First-principles data

[r2SCAN meta-GGA] BiClO2Pb (Cmcm): share of O p in the valence edge = 49 %
[GGA-PBE] Ba2CuKO3 (P4/mmm): share of O p in the valence edge = 50 %, share of Cu d in the valence edge = 46 %
[r2SCAN meta-GGA] Ba2HgO2I2 (C2/m): share of O p in the valence edge = 22 %